{"formula": "H-terminated InN(0001)", "case": "reaction GaCH3(g) + H* → GaH(CH3)* (insertion in a surface bond) at a surface In atom, H-covered to 0.75 monolayer, 1.30 nm² periodic surface cell", "xc": "r²SCAN+rVV10", "remark": "not checked against measurements", "activation barrier relative to the adsorbed state [eV]": 0.96, "ΔE‡ measured from the infinitely separated reactants [eV]": -1.64, "barrier for the reverse reaction [eV]": 0.45}
{"formula": "isolated neutral O–Se atom pair", "case": "lowest electronic state found, relative to the separated-atom limit", "xc": "scalar-relativistic PBE0", "remark": "not checked against measurements", "interatomic potential at 0.15 Å [eV]": 9130.2, "interatomic potential at 0.2 Å [eV]": 5239.5, "interatomic potential at 0.25 Å [eV]": 3357.4, "interatomic potential at 0.3 Å [eV]": 2246.5, "interatomic potential at 0.35 Å [eV]": 1525.1, "interatomic potential at 0.4 Å [eV]": 1064.2}
{"formula": "Ru(0001) with a terrace O coverage of 4.0 nm⁻²", "case": "etch step *RuO + *O → RuO2(g) (the Ru is an adatom, and takes O from the terrace), 1.01 nm² surface cell", "xc": "r²SCAN+rVV10", "remark": "not checked against measurements", "kinetic barrier [eV]": 0.46, "reverse activation energy from the adsorbed products [eV]": 0.31}
{"formula": "P at the Σ7 (321)[-111] symmetric tilt grain boundary in bcc Mo", "case": "1.08 solute atoms per nm²", "xc": "RPBE", "remark": "the same calculation in r2SCAN missed its lab check", "segregation energy at the most favorable segregation site, referenced to the lowest-energy bulk Mo site (negative means segregation is favorable) [eV]": -1.52}
{"formula": "amorphous In-Ga-Zn-O (In:Ga:Zn = 1:2:1)", "case": "In atom (bonded to 6 O; 3.68 Å from the defect) at interstitial H (charge -1; as H on metal; nearest metals Zn at 1.7 Å, Ga at 1.9 Å, Ga at 2.5 Å, Ga at 2.8 Å and Zn at 3.1 Å)", "xc": "HSE06 on r²SCAN geometries", "remark": "such values missed their lab check, which had only other elements; a learned potential made the glass; usually not the lowest form at this charge; includes a lasting rearrangement of the glass", "C_Q(¹¹⁵In) [MHz]": 185}
{"formula": "Al₀.₇₅Sc₀.₂₅N:Ga (16.7 cat%), layered hexagonal structure with the layers fixed flat", "case": "film constrained in plane to the (0001) net of the wurtzite phase, equibiaxial strain +3%, alloy modeled by one Al₂₈Sc₁₂Ga₈N₄₈ SQS", "xc": "DFT (r2SCAN)", "remark": "not checked against measurements", "total energy relative to the wurtzite-structure film [meV per formula unit]": 162.4}
{"formula": "Zr9Ni11", "sg": "I4/m", "case": "r2SCAN structure", "xc": "PBEsol + Boltzmann transport with a constant mean free path", "remark": "the same calculation in r2SCAN missed its lab check", "effective carrier density derived from the magnitude of the averaged Hall coefficient at 295 K [×10²² cm⁻³]": 1.60, "Hall mobility per nm of mean free path at 295 K [cm²/(V s)]": 1.60}
{"formula": "amorphous In-Zn oxide (In:Zn = 1:1)", "case": "O atom (neighbours In at 2.07 Å (which has 5 O), Zn at 2.12 Å (4 O), In at 2.21 Å (6 O), In at 2.55 Å (5 O); 2.93 Å from the defect) at an O vacancy (charge +2; the missing O was bonded to 3 In; nearest metals In at 1.9 Å, In at 2.1 Å, In at 2.6 Å, Zn at 2.9 Å and Zn at 3.3 Å)", "xc": "r²SCAN ΔSCF", "remark": "not checked against measurements; a learned potential made the glass; without the cell's charged background, about 0.2 eV higher per unit of positive charge", "ΔE_B(O 1s) with respect to the pristine-film O average [eV]": 0.11}